DFT results

Al in place of one Ru atom in the top plane of the Ru(10-10) surface was studied in RPBE on rescaled rev-vdW-DF2 geometries (remark: the same calculation in rev-vdW-DF2 missed its lab check on pure metals), where its substitution energy of Al for Ru relative to bulk Al and bulk Ru equals -1.70 eV and its E_seg (vs. equivalent site 4.6 Å deep, negative when this site is preferred) equals -1.04 eV.
Within r2SCAN meta-GGA, an O atom (bonded to 3 In and 1 Zn; 2.92 Å from the defect) at an O vacancy holding one H (charge +1; as H on metal; the missing O was bonded to 3 In and 1 Zn; nearest metals Zn at 2.0 Å, In at 2.2 Å, In at 2.2 Å, In at 2.7 Å and Zn at 3.3 Å) in amorphous oxide of In and Zn in the atomic ratio 1:1 (remark: such values missed their lab check; a learned potential made the glass) is found to have a nuclear quadrupole coupling constant C_Q of ¹⁷O of -2.63 MHz and an asymmetry ηQ of the quadrupole coupling tensor of 0.36.
N at the fcc Rh Σ9 (221)[1-10] symmetric tilt GB (solute concentration at the boundary of 1 atom/0.87 nm²) was studied in GGA-PBEsol (remark: the same calculation in r2SCAN missed its lab check), where its E_seg at the most stable segregation site, relative to an interstitial site in bulk Rh (negative if bound) equals -1.09 eV.
Within DFT-LDA, P42/nmc tetragonal ZrO2 containing 6.25% aluminum and 6.25% tantalum on the metal sites (film constrained in plane to the (001) net of the polar phase, biaxially strained by -2%, own lowest-energy orientation, alloy modeled by one Zr28Al2Ta2O64 SQS) (remark: the same calculation in r2SCAN+rVV10 missed its lab check) is found to have a one third of the trace of the static dielectric tensor at fixed strain of 37.3, a static ε^S33 in the film frame, with the fourfold axis in the film plane of 48.6, a lowest eigenvalue of the clamped static dielectric tensor of 20.3, a second-largest principal static permittivity at constant strain of 42.2 and a largest principal static εr at constant strain of 49.3.
Within r²SCAN on r²SCAN+rVV10 geometries, a surface Ge atom (bonded to 3 Ge, and to C of the adsorbate; 0.4 Å below the adsorbate-free surface's top heavy atom) beside reacted AlMe2Cl (split into CH3AlCl (on Ge) and CH3 (on Ge)) on clean Ge(100)-p(2×2) with buckled dimers (adsorbed at a surface density of 0.78 × 10¹⁴ per cm²) (remark: other products may be lower) is found to have a ground-state Bader charge of Ge of 0.43 e and a Bader charge on Ge in the core-hole state, including the charge of the hole of 0.11 e.
Within ωB97M-V/SMD//B3LYP-D4 with no outer waters and a literature proton hydration energy, the reaction [Cu(C2O4)(H2O)]⁻(aq) ⇌ [Cu(C2O4)(OH)]²⁻(aq) + H⁺(aq) (ligand, in any protonation state: oxalate) (remark: this method missed its lab check; the method's mean absolute error on like measurements is 4.1 log units) is found to have a pKa (25 °C) of 10.7 and a ΔG°_rxn(25 °C) of 60.9 kJ/mol.
the reaction 1/2 [NiCl2]2(g) + 3 SiH3CH3(g) → NiSi2(s) + SiCl2(g) + 3 H2(g) + 3 CH4(g) was studied in optB88-vdW//rev-vdW-DF2 (remark: this method missed its lab check, putting depositions too far uphill), where its electronic energy change of the reaction, ΔE equals -2.84 eV, its Gibbs free energy change at 200 °C for gaseous reactants and products each at 1 bar equals -4.45 eV, its Gibbs free energy change at 300 °C for gaseous reactants and products each at 1 bar equals -4.78 eV and its Gibbs free energy change at 400 °C for gaseous reactants and products each at 1 bar equals -5.11 eV.
Within GGA-PBEsol, a cluster of 2 Zn atoms on the bare monoclinic HfO2(-111) surface (no chemical reaction with the support) (remark: the same calculation in r2SCAN+rVV10 missed its lab check) is found to have an energy of the heaped or upright form less the flat-lying form of 0.23 eV.
F on O's site in amorphous In-Ga oxide (In:Ga = 1:5) (at an O site originally bonded to Ga at 1.84 Å, Ga at 1.90 Å, Ga at 1.98 Å, Fermi level at the conduction band minimum, against ½F2 and ½O2) was studied in HISS (remark: a learned potential made the glass; not checked against measurements; one site in one model; in a larger cell the conduction band may take its electrons), where its ΔEf (charge -1) equals 1.41 eV.
Within rev-vdW-DF2//r²SCAN+rVV10, the etch step (*N)ZrF3 + HF(g) → *NH + ZrF4(g) (HF breaking the last Zr-N back bond; once the site has reacted with 2 HF; Zr in place of the reacting Si atom; the site also has a dative bond to *NH2) on (0001)-oriented β-Si3N4 covered by NH2 and NH species at respective areal densities of 6.0 and 6.0 per nm² (A_cell = 1.50 nm²) (remark: r2SCAN+rVV10 missed its lab check on barriers; a lower adsorbed state, with the proton already passed, may exist) is found to have an Ea (from the adsorbed state) of 0.97 eV.
Within PBEsol + Landauer transport, tungsten at a Σ5 coincidence-site-lattice symmetric tilt boundary in fcc Cu, (210) plane and [001] tilt axis (sitting substitutionally on Cu positions, solute excess counted as 3.5 solute atoms per nm²) (remark: the same calculation in r2SCAN missed its lab check on pure metals' clean boundaries; may not be converged) is found to have a segregation-induced change in GB specific resistance of 0.625 fΩ m², a resistance–area product (RA) of 0.764 fΩ m², an average electron reflection coefficient of 47.0 % and a Landauer conductance per unit area of 0.6151 ×10¹⁵ S/m².
Within rev-vdW-DF2, CHCCHCHC(ads) → CHCHC(ads) + CHC(ads) on ε-TaN(10-11) (N termination) (remark: this method missed its lab check; the barrier may be far too high, as the path may not begin at the reactant's lowest pose) is found to have an activation energy (Ea) relative to the adsorbed reactant state of 1.23 eV.
isolated Pd atom on suspended pristine bilayer SiO2 (hexagonal) (as adsorbed, periodic sheet model with 84 atoms) was studied in r²SCAN+rVV10, where its energy of the highest occupied state referenced to the atom-side vacuum level equals -5.33 eV and its ε_LUMO relative to E_vac on the atom's side equals -3.50 eV.
Within rev-vdW-DF2, a single Mo adatom on α-cristobalite SiO2(101) with 2.4 OSiMe3 and 2.4 OH per nm² (no chemical reaction with the support) (remark: the same calculation in r2SCAN+rVV10 missed its lab check; an atom lies within the surface) is found to have an Eb = E_slab + E_atom − E_slab+atom of 0.41 eV.
Within HSE06 hybrid DFT, La on Hf's site in HfZrO4 (Pc) (polar orthorhombic phase, Hf and Zr in alternate (001) planes, charge +2, spin 3/2, about C1 symmetry, nucleus: O with 2 Zr at 2.09 to 2.34 Å, 1 Hf at 2.20 Å and 1 O at 2.25 Å, 2.78 Å from the atom with the most spin) (remark: a lower, rearranged state exists; the defect's images may have set the spin's place) is found to have a ¹⁷O principal hyperfine coupling constant (smallest in magnitude) of 9.09 MHz, a ¹⁷O principal hyperfine coupling constant (middle by magnitude) of 9.76 MHz, a ¹⁷O principal hyperfine coupling constant (largest in magnitude) of -73.1 MHz and an A_iso^core(¹⁷O) of 23.7 MHz.
Within ωB97X-D3(BJ), the transition state for HfCl4 + Si(OCH3)(OSiH3)3 → Hf(OSi(OSiH3)3)Cl3 + CH3Cl in the gas phase (singlet path; second reactant: a molecular model of a methoxy group; surface modeled: silica) (remark: another of the model's groups binds in the highest saddle, which may lie too low) is found to have an interatomic distance R(Hf-Cl) of the cleaving bond of 2.55 Å, a Mayer bond order of the breaking Hf–Cl bond of 0.61, an interatomic distance R(C-O) of the cleaving bond of 2.21 Å, a Mayer bond order of the breaking C–O bond of 0.23, an incipient Hf–O bond distance of 2.10 Å and a Hf–O Mayer bond order (forming bond) of 0.62.
An O atom (bonded to 2 Ga and 1 Zn; 2.60 Å from the defect) at an O vacancy holding one H (charge -1; as H on metal; the missing O was bonded to 1 In, 2 Ga and 1 Zn; nearest metals Ga at 1.8 Å, Ga at 2.1 Å, In at 2.3 Å, Zn at 2.4 Å and In at 3.7 Å) in non-crystalline InGaZnO4 was studied in HSE06 on r²SCAN geometries (remark: such values missed their lab check; a learned potential made the glass; metals trap two of the electrons, and in HSE06 such forms are almost never as stable as charge +1), where its nuclear quadrupole coupling constant C_Q of ¹⁷O equals 5.81 MHz.
An In atom (bonded to 5 O at 2.09 to 2.30 Å) in amorphous 10:1:1 indium-gallium-zinc oxide (quenched sample no. 3, free of defects) was studied in r²SCAN with semicore states (remark: such values missed their lab check, which had only other elements; a learned potential made the glass; the sign means little, as η is near 1), where its C_Q(¹¹⁵In) equals 189 MHz.
EtSH adsorbed on a free monolayer of WS2 (0.72 intact molecules per nm²) was studied in r²SCAN+rVV10, where its shortest nonbonded H···S distance between adsorbate H and surface S equals 2.88 Å.
CHOH* dissociation to CH* + OH* on NbSi2(10-12)-Si was studied in harmonic transition-state theory on optB88-vdW//rev-vdW-DF2 (remark: the same calculation in rev-vdW-DF2 missed its lab check on barriers), where its log10 of the backward rate constant in site⁻¹ s⁻¹ at 300 °C and unit coverages equals -8.6.
An O atom (neighbours Zn at 1.87 Å (which has 4 O), Zn at 1.87 Å (4 O), Zn at 1.93 Å (4 O)) in amorphous 5:1:6 indium-gallium-zinc oxide (melt-quench model no. 3, without defects, 1 eV smearing, energy calibration from the experimental ZnO peak position) was studied in LAK with a full core hole on r²SCAN geometries (remark: not checked against measurements; a learned potential made the glass), where its peak absorption cross section at the oxygen K edge (1st peak out of 3) equals 0.92 Mb, its absolute height of the 2nd of 3 peaks in the oxygen K-edge absorption spectrum equals 0.47 Mb and its O K-edge absorption cross section at the 3rd of 3 peaks equals 0.45 Mb.
Within GGA-PBEsol, the point defect Zr_{Co} in fluorite-type cobalt disilicide (Fm-3m) (remark: not checked against measurements) is found to have a hydrostatic strain-induced shift in formation energy at ΔV/V = -1.5% of 299 meV, a hydrostatic strain-induced shift in formation energy at ΔV/V = +1.5% of -295 meV, a ΔEf at -2% biaxial strain in the (001) plane, lowest-energy defect orientation of -2 meV, a ΔEf at +2% biaxial strain in the (001) plane, lowest-energy defect orientation of -931 meV, a formation enthalpy change with uniaxial loading along [100] to -1% strain, for the preferred defect orientation of -150 meV and a formation enthalpy change with uniaxial loading along [100] to +1% strain, for the preferred defect orientation of -141 meV.
gaseous WClBr3⁻ (anion of: tribromochlorotungsten) was studied in ωB97M-V//ωB97X-D3(BJ), where its spin multiplicity of the ground state equals 4.
The point defect Cr_{Si} in 4H-carborundum (P63mc) (4H polytype, charge 0, spin 1, on the quasi-cubic site of Si, about C3v symmetry, nucleus: Cr with 4 C at 1.94 to 1.97 Å, part of the defect and with the most spin) was studied in PBEsol on HSE06 geometries (remark: transition-metal guests' couplings missed their lab check; the orbital term is left out, and may be large), where its A_iso(⁵³Cr) equals 17.5 MHz and its ⁵³Cr dipolar hyperfine coupling A_dip (A∥ = A_iso + 2A_dip) equals -1.24 MHz.
Mn_Hf point defect in suspended monolayer 1T-HfS2 was studied in rev-vdW-DF2, where its most stable charge state for EF at midgap equals 0.00 e.
Within LAK + Landauer transport, the 70.5°/[110] asymmetric tilt boundary joining the (0 0 1) plane of one grain to the (-2 2 1) plane of the other in CsCl-type RuAl (remark: the same calculation in r2SCAN missed its lab check on pure metals' clean boundaries; without spin, though a magnetic state lies lower) is found to have a resistance–area product (RA) of 1.83 fΩ m², an average probability that an electron coming from the (0 0 1) grain is reflected of 69.3 %, an average probability that an electron coming from the (-2 2 1) grain is reflected of 71.7 % and a Landauer conductance per unit area of 0.3864 ×10¹⁵ S/m².
Within RPBE//rev-vdW-DF2, Zr4Al3 (P6/mmm) (remark: not checked against measurements) is found to have a Gibbs energy of formation, harmonic approximation, 200 °C of -0.433 eV atom⁻¹, a Gibbs energy of formation, harmonic approximation, 300 °C of -0.427 eV atom⁻¹ and a Gibbs energy of formation, harmonic approximation, 400 °C of -0.421 eV atom⁻¹.
Vanadium on a lattice site in elemental silicon (μ_tot(q = 0) = 1 μB, μ_tot(q = -1) = 2 μB) was studied in r2SCAN meta-GGA (remark: the spin is unsure; such barriers missed their lab check, and real ones can be far lower), where its classical h⁺ capture barrier (CCD curve crossing, q_initial = -1) equals 0.04 eV and its Marcus-theory energy barrier to hole capture, initial charge -1 equals 0.03 eV.
the gas-phase reaction Y(OiPr)3 → Y(OiPr)2 + OiPr was studied in CCSD(T)//PBE0-D3(BJ) (remark: not checked against measurements), where its bond-breaking enthalpy at 298 K equals 471.4 kJ/mol.
Within rev-vdW-DF2, an ordered monolayer of the phosphonic acid C8H19O3P (R-PO(OH)2 → RPO3H* + ½ H2, R = octyl) on bare Au(111) substrate (coverage 3.43 molecules nm⁻², 1 per surface cell) (remark: this kind of calculation missed its lab check; such changes were mostly too negative; without the herringbone reconstruction) is found to have a coating-induced work function change of -0.83 eV.
a free-standing HfO2 slab (parent phase: tetragonal P42/nmc, orientation: (101), cation layers: 6) (bare slab with 1 Be replacing Hf in the second cation layer and 1 oxygen vacancy per 45 Å² in-plane cell, indices in the 3.6 × 3.6 × 5.2 Å basis) was studied in r²SCAN+rVV10 (remark: not checked against measurements; the doped film is only metastable), where its solution energy (taking up wurtzite BeO and giving off monoclinic HfO2) equals 1.589 eV per Be and its change in vacuum-level discontinuity on dopant incorporation (surface near the dopants minus remote surface) equals -0.85 eV.
O-deficient t-HfO2 (P42/nmc) with 1.56% of O sites vacant and uncompensated (in-plane lattice fixed to that of the (111)-oriented polar phase under 0% biaxial strain, own lowest-energy orientation, Hf32O63 supercell) was studied in r²SCAN+rVV10, where its effective coordination number (ECN) of Hf equals 6.5, its average bond distance of Hf to its bonded neighbors equals 2.138 Å, its effective coordination number (ECN) of O equals 3.3 and its average bond distance of O to its bonded neighbors equals 2.137 Å.